{"compound": "Ti2NAs", "space_group": "#160", "method": "HSE06", "density of electronic states g(E) within roughly 0.4 eV on either side of the Fermi level [states/eV per atom]": 0.175}
{"compound": "GaCu2Ni3", "space_group": "#65", "method": "HSEsol+SOC", "theoretical energy gap [eV]": 0.0}
{"compound": "ZnNiSrGe2", "space_group": "#22", "method": "PBEsol", "theoretical energy gap [eV]": 0.0}
{"compound": "InCo2MnN", "space_group": "#10", "system": "Bi_In defect, 1 in 6", "method": "HSE06", "remark": "not the ground state; doubtful: it includes the strain energy of another functional's geometry", "substitution energy [eV]": 1.1}